Calculated properties

Compound	Symmetry	System	Functional	Remark	CBM effective mass [mₑ]
PbSe	-	nanosheet	DFT-PBE	-	0.12
In3AlN4	Pm	-	DFT (r2SCAN)	-	0.11
Sc2InAlN4	#166	-	LDA (VWN)	-	0.52
rock-salt SrSe	Fm-3m	-2.4% uniaxial strain along [001]	PBE+D3(BJ)	doubtful	0.38